Computed values

r2SCAN+rVV10 gives NdSb (100) on an YBO3 (100) substrate (remark: this method failed a lab check: work of separation) a work of separation of 0.92 J/m².